Computed values

Formula, Symmetry, Case, Method, Remark, Result
trigonal Zn2SrN2, "P-3m1, No. 164", -, DFT-PBE, -, hole conductivity effective mass (directional harmonic mean) 0.179 mₑ
monoclinic GeSiO4, "C2, No. 5", ε_biax = +1.6% in the (001) plane, DFT-PBEsol, doubtful, hole conductivity effective mass (directional harmonic mean) 3.572 mₑ
Pb2ZrTiO6, Pmm2, "+1.5% uniaxial strain along [100], other dimensions held", DFT-PBEsol, doubtful, hole conductivity effective mass (directional harmonic mean) 0.528 mₑ
orthorhombic Hf2PbCaO6, "Pmm2, No. 25", -, PBE+U, doubtful, hole conductivity effective mass (directional harmonic mean) 2.148 mₑ
trigonal ZnMgO2, "P3m1, No. 156", ε_biax = -3% in the (10-10) plane, DFT-PBEsol, -, hole conductivity effective mass (directional harmonic mean) 1.198 mₑ; strain-induced change in total energy 19.38 meV per atom; direction-averaged in-plane stress σip (positive for tension) -11.38 GPa
Li2NbAsO6, R3, "+3% uniaxial strain along [0001], other dimensions held", DFT-PBEsol, doubtful, hole conductivity effective mass (directional harmonic mean) 2.676 mₑ
Sb2S3, -, "sheet, +2% uniaxial strain in its plane, at right angles to a shortest lattice vector, other dimensions held", DFT-PBEsol, "doubtful: the k-points may have missed a band edge, or a crossing of bands", hole conductivity effective mass (directional harmonic mean) 2.056 mₑ
monoclinic SnGeC2, "Cm, No. 8", ε_biax = +1% in the (001) plane, DFT-PBEsol, -, hole conductivity effective mass (directional harmonic mean) 0.375 mₑ; strain-induced change in total energy 3.176 meV per atom; direction-averaged in-plane stress σip (positive for tension) 3.887 GPa